When an O atom (bonded to 1 Ga and 2 Zn; 2.73 Å from the defect) at interstitial H (charge -1; as H on metal; nearest metals Zn at 1.6 Å, Zn at 1.7 Å, Zn at 2.5 Å, Zn at 3.0 Å and Ga at 3.0 Å) in amorphous GaZnO_x (Ga/Zn = 1/5) is calculated with HSE06 on r2SCAN geometries (remark: such values missed their lab check; a learned potential made the glass; usually not the lowest form at this charge; includes a lasting rearrangement of the glass), the ¹⁷O quadrupole coupling C_Q (eQV_zz/h) is 4.82 MHz. When a single Hf adatom on bare CoSi2(111), ending in a Si-Co-Si trilayer is calculated with transition-state theory on r2SCAN+rVV10 (remark: this method missed its lab check on barriers), the k_hop per path along the easiest direction (T = 25 °C) is 7.7e-18 s⁻¹, the k_hop per path along the easiest direction (T = 100 °C) is 7.2e-12 s⁻¹, the k_hop per path along the easiest direction (T = 250 °C) is 4.5e-05 s⁻¹ and the k_hop per path along the easiest direction (T = 400 °C) is 0.27 s⁻¹. When the HCOOH/monoclinic HfO2(001) adsorption system, bare surface (coverage 0.95 per nm², reacted: split into CHO2 (on Hf) and H (on O), 1 O-H bond opened) is calculated with rev-vdW-DF2//r2SCAN+rVV10 (remark: the surface is metastable, as it has a lower form; other products may be lower), the reaction energy for chemisorption from the gas, with reaction at the surface (negative = exothermic) is -2.95 eV. We ran harmonic transition-state theory on rev-vdW-DF2 on Al(CH3)3_ad → Al(CH3)2_ad + CH3_ad on Br-precovered Al3Ta(110) (Al-term., 7.2 Br_ad/nm²) (supercell area of 1.4 nm²) (remark: this method missed its lab check on clean surfaces' barriers; the surface itself rearranges; the layer rearranges into a lower form than its reference; the layer has a lower arrangement that the search missed; counts from the reactant's rearranged layer; may include a further rebuilding of the surface) and found that its log10(k_f/s⁻¹) at 200 °C is 5.9, its log10(k_f/s⁻¹) at 300 °C is 6.8 and its log10(k_f/s⁻¹) at 400 °C is 7.5. When the Cu–S complex (Cu_i–S_O) in alpha-quartz silica (charge 0, spin 1/2, about C1 symmetry, nucleus: Cu with 2 O at 2.15 to 2.22 Å, 1 S at 2.22 Å and 1 Si at 2.26 Å, part of the defect and with the most spin) is calculated with hybrid DFT (HSE06) (remark: transition-metal guests' couplings missed their lab check; this charge is never the stable one; much of the isotropic part may be the PAW potential's error; the orbital term is left out, and may be large), the principal value of A(⁶³Cu) closest to zero is 1176 MHz, the principal copper-63 hyperfine component of intermediate magnitude is 1280 MHz, the largest-magnitude principal value of the ⁶³Cu hyperfine tensor is 1438 MHz and the core-electron part A_1c of the ⁶³Cu contact hyperfine coupling is -9.96 MHz. When a vacancy of As next to interstitial H in zinc-blende GaAs [F-43m] (net spin 0 μB at charge 0 and 1 μB at charge -1, in a metastable form at charge 0 and -1) is calculated with DD-r2SCAN (remark: one charge is never the lowest (negative U)), the (−/0) level relative to the valence band maximum is 1.16 eV and the (−/0) level's depth below the conduction band minimum is 0.19 eV. When an H atom (of a hydroxyl; nearest O at 1.005 and 1.64 Å; its O has Zn at 2.04 Å (which has 4 O), Zn at 2.07 Å (4 O), In at 2.31 Å (6 O)) at interstitial H (charge +1; as a hydroxyl; nearest metals Zn at 2.2 Å, Zn at 2.5 Å, In at 2.7 Å, In at 2.8 Å and Zn at 2.8 Å) in amorphous InZnO_x (In/Zn = 1/3) is calculated with DFT (r2SCAN) (remark: such values missed their lab check, which had only other elements; a learned potential made the glass), the ²H QCC (C_Q) is 0.184 MHz and the quadrupole asymmetry parameter η is 0.04. When an O vacancy near the interface of GeO2 on Ge(111) (2.3 Å into the amorphous GeO2 from interface 1, at a site bonded to 2 Ge) is calculated with hybrid DFT (HSE06) (remark: one site in one model; one charge is only metastable; this method missed its lab check), the defect level (+2/+1) above E_V of germanium is -0.47 eV, the depth of the (+2/+1) transition level below the Ge conduction band edge is 1.13 eV, the thermodynamic transition level ε(+2/+1) relative to the valence band maximum of amorphous GeO2 is 2.90 eV, the E_c − E(+2/+1), amorphous GeO2 is 2.29 eV, the defect level (+2/0) above E_V of germanium is -0.69 eV and the depth of the (+2/0) transition level below the Ge conduction band edge is 1.35 eV. We ran HSE06 on r2SCAN geometries on a Zn atom (bonded to 4 O at 1.93 to 2.00 Å) in amorphous mixed oxide of indium, gallium and zinc in the atomic proportions 3:1:1 (melt-quench model no. 6, without defects) (remark: such values missed their lab check; a learned potential made the glass) and found that its C_Q (e²qQ/h) of ⁶⁷Zn is -6.0 MHz. When an O atom (bonded to 1 In and 3 Zn at 1.93 to 2.15 Å) in amorphous mixed oxide of indium, gallium and zinc in the atomic proportions 5:1:6 (melt-quench model no. 6, without defects) is calculated with HSE06 on r2SCAN geometries (remark: such values missed their lab check; a learned potential made the glass), the ¹⁷O quadrupole coupling C_Q (eQV_zz/h) is -1.83 MHz. When Si–O bond cleavage in Si(OH)3-OSi(OH)3 (a cluster model of SiO2) by H3PO4 in aqueous solution (explicit solvation by 3 further H2O, 1 mol dm⁻³ etchant, by an associative mechanism) is calculated with LC-ωPBE-D3(BJ)/SMD//B3LYP-D4 (remark: this method missed its lab check), the Gibbs free energy of association of the separated reactants into the reactant complex at 25 °C is 5.5 kJ/mol. We ran rev-vdW-DF2 on the band of the antisymmetric C-H stretch of CH3 bonded to Al and Mo (one mode per cell) at the reacting site after the step AlHMe2 → AlMe2* + H* on bare Mo(110) (1.1 nm² cell) (remark: not checked against measurements; the product may have lower forms) and found that its out-of-plane IR intensity per cell is 0.0 km/mol. We ran TASK on an O vacancy near the o-HfO2(100)/a-SiO2 interface (2-coordinated site (all Si) in amorphous SiO2, 3.3 Å away from interface 2) (remark: one site in one model; the same calculation in HSE06 missed its lab check) and found that its effective correlation energy U for defect charge q = +1 is -1.08 eV. We ran r2SCAN on HSE06 geometries on the N–Fe complex (N_i–Fe_Ga) in wurtzite gallium nitride [P6_3mc, hexagonal] (charge -1, spin 3/2, about Cs symmetry, nucleus: Ga with 4 N at 1.91 to 1.98 Å, 3.24 Å from the atom with the most spin, mean of 2 alike) (remark: the isotropic part lacks core polarization; in a test radical the isotropic part was over 25% off the all-electron value) and found that its gallium-69 contact hyperfine constant is 7.21 MHz and its b(⁶⁹Ga) (axial hf term, A∥ = a + 2b) is 0.74 MHz. When an O atom (bonded to 2 In and 2 Ga at 1.93 to 2.42 Å) in amorphous mixed oxide of indium, gallium and zinc in the atomic proportions 2:1:2 (melt-quench model no. 7, without defects) is calculated with HSE06 on r2SCAN geometries (remark: such values missed their lab check; a learned potential made the glass; the sign means little, as η is near 1), the ¹⁷O quadrupole coupling C_Q (eQV_zz/h) is 2.46 MHz. When AlH3(N(CH3)3) adsorbed on Al-terminated θ-CuAl2(001) precovered with 1.1 iPr-amd per nm² (1.83 nm² cell, iPr-amd: N,N'-diisopropylacetamidinate) is calculated with rev-vdW-DF2 (remark: this method missed its lab check on clean surfaces), the adsorption energy E_ads (negative = bound) is -1.43 eV. We ran PBEsol on HSE06 geometries on Ca on Al's site next to Zn on Al's site in wurtzite AlN [P63mc] (charge 0, spin 1, about C1 symmetry, nucleus: Zn with 4 N at 1.98 to 2.04 Å, part of the defect, 3.96 Å from the atom with the most spin) (remark: the isotropic part lacks core polarization) and found that its isotropic hyperfine coupling constant of ⁶⁷Zn is -9.97 MHz and its b(⁶⁷Zn) (hyperfine convention A∥ = a + 2b) is 2.64 MHz. When an O atom (in OH; bonded to H, and to 4 Cu of the surface; one of 2 alike) of reacted H2O2 (split into 2 × OH (on Cu)) on clean Cu(100) surface (surface coverage 0.99 nm⁻²) is calculated with RPBE ΔSCF on r2SCAN+rVV10 geometries (remark: other products may be lower), the O 1s binding energy (referenced to the Fermi level, calibrated to one measured line) is 531.39 eV. When the band of the symmetric C-H stretch of CH3 bonded to C (mixed with the antisymmetric C-H stretch of CH3 bonded to O; 2 modes per cell) at the reacting site after the step Si-H* + Hf(MeCp)2Me(OMe) → Si-Hf(MeCp)2(OMe)* + CH4 on H–Si(100)(2×1) with one Si–H bond per dimer atom (1.2 nm² surface cell) is calculated with r2SCAN+rVV10 (remark: the product may have lower forms), the ⟨d⟩ of the stretching bonds is 1.094 Å and the Cartesian interatomic force constant along the bond is 29.6 eV/Å². We ran DFT (r2SCAN) on substitutional N on an O site with added F near the amorphous SiO2/amorphous InGaZnO4 interface (distance from interface 1 into the amorphous InGaZnO4: 6.5 Å) (remark: one site in one model; includes a wider rearrangement of the stack; a lower state of another sort isn't counted; an unsure charge correction; not checked against measurements) and found that its passivation reaction energy referenced to F2 molecules, with the Fermi level at mid-gap of amorphous InGaZnO4 (negative = exothermic) is -2.70 eV and its passivation energy relative to HF less 1/2 H2, E_F at midgap of amorphous InGaZnO4 (negative if exothermic) is 0.12 eV. We ran DFT-PBEsol on a single In atom adsorbed at an A-type, square-microfaceted step of Ru(0001) and found that its step-foot site energy referenced to the terrace is -0.961 eV. When the gas-phase dissociation Fe(iPr-amd)2⁻ → Fe(iPr-amd)⁻ + iPr-amd (iPr-amd: N,N'-diisopropylacetamidinato) is calculated with ωB97M-V//ωB97X-D3(BJ) (remark: not checked against measurements; more diffuse functions might bind the anion more; the ion is at best metastable), the dissociation energy at 0 K is 3.58 eV. When an O atom (bonded to 1 In, 1 Ga and 1 Zn; to 1 In, 2 Ga and 1 Zn without the defect; 2.32 Å from the defect) at an O vacancy with one H 2.2 Å away (charge -1; as H on metal; the missing O was bonded to 1 In and 2 Ga; the metals nearest to the vacant site are Ga at 1.0 Å, Ga at 1.8 Å, In at 2.7 Å, In at 3.0 Å and Zn at 3.4 Å) in amorphous mixed oxide of indium, gallium and zinc in the atomic proportions 2:1:1 is calculated with DFT (r2SCAN) (remark: such values missed their lab check; a learned potential made the glass; metals trap two of the electrons, and in HSE06 such forms are almost never as stable as charge +1), the ¹⁷O quadrupole coupling C_Q (eQV_zz/h) is 3.34 MHz and the quadrupole asymmetry parameter η is 0.20. We ran LAK + Boltzmann transport with a constant relaxation time on the Y-Mg-Cu compound YMg2Cu9 [P6_3/mmc, hexagonal] (structure optimized with r2SCAN) (remark: the same calculation in r2SCAN missed its lab check on Hall coefficients for a constant mean free path; so anisotropic that a polycrystal's value can lie far from the mean) and found that its ordinary low-field Hall coefficient R_H for B ∥ a at 295 K (negative for electrons) is 2.58 ×10⁻¹⁰ m³/C, its low-field ordinary R_H (295 K, H ∥ c) is -2.47 ×10⁻¹⁰ m³/C and its ordinary R_H at 295 K (low-field limit, directional average, negative if electron-like) is 0.896 ×10⁻¹⁰ m³/C.